DFT results

Within HSE06, interstitial H near the a-Al2O3/a-InGa3Zn2O8 interface (depth of 4.0 Å in amorphous InGa3Zn2O8 from interface 1, 1 O neighbor(s) in charge state +1, 1 Ga and 1 Zn neighbor(s) in charge state -1) (remark: one site in one model; one charge is only metastable; the glass itself may hold the carrier; includes a wider rearrangement of the stack; this method missed its lab check) is found to have a (+1/-1) charge transition level above the VBM of amorphous InGa3Zn2O8 of 3.50 eV, an EC − Et (+1/-1, a-InGa3Zn2O8) of -0.64 eV, a (+1/-1) charge transition level above the VBM of amorphous Al2O3 of 3.26 eV and an EC − Et (+1/-1, a-Al2O3) of 2.18 eV.
an O vacancy near the interface of amorphous HfO2 on amorphous InGa3Zn2O8 (0.7 Å into the amorphous InGa3Zn2O8 from interface 2) was studied in r2SCAN (remark: one site in one model; one charge is only metastable; the glass itself may hold the carrier; the same calculation in HSE06 missed its lab check), where its (+1/0) charge transition level above the VBM of amorphous InGa3Zn2O8 equals 1.77 eV.